Simulation summary

formula, symmetry, system, theory, mean outward displacement of first-shell atoms from the defect site [angstrom], largest host-atom relaxation distance [angstrom]
laitakarite (Bi4Se3), R-3m, "neutral vacancy on the Se sublattice (3-fold site), supercell of 28 atoms", PBE+D3(BJ), -0.179, 0.183
trigonal InGaP2, P3m1, "neutral vacancy on the P sublattice (site 6 of 6), supercell of 36 atoms", GGA-PBE, -0.285, 0.376
rhombohedral Mn2ZrTiO6, R3, "neutral vacancy on the Zr sublattice, supercell of 40 atoms", GGA-PBEsol, 0.215, 0.365
cubic LuNiP, F-43m, "neutral vacancy on the P sublattice, supercell of 24 atoms", GGA-PBEsol, 0.127, 0.127
monoclinic MgCdZn2O4, Pm, "neutral vacancy on the Cd sublattice, supercell of 32 atoms", GGA-PBEsol, 0.112, 0.439
rhombohedral MgInAlO4, R3m, "neutral Al-on-In antisite, supercell of 28 atoms", GGA-PBEsol, -0.175, 0.185
triclinic Sn2Ge3Si3, P1, "neutral Ge-on-Si antisite (next to 3 Ge and 1 Sn), supercell of 32 atoms", GGA-PBEsol, 0.043, 0.046
tetragonal Ba2ScTaO6, P4/mmm, "neutral vacancy on the O sublattice (next to 2 Sc), supercell of 30 atoms", GGA-PBE, 0.093, 0.191